DFT results

Q: What does rev-vdW-DF2 give for adsorbed CH₃N(C)CHCH(O)N(CH₃)CH₃ on Co(0001)?
A: The smallest bond length between C of the adsorbate and Co of the surface is 1.83 Å, the smallest bond length between N of the adsorbate and Co of the surface is 2.14 Å, the smallest bond length between O of the adsorbate and Co of the surface is 1.89 Å, the r_max(C–N), adsorbate-internal bonds is 1.52 Å, the adsorbate C–C bond length is 1.54 Å and the C-O bond length of the adsorbed species is 1.37 Å.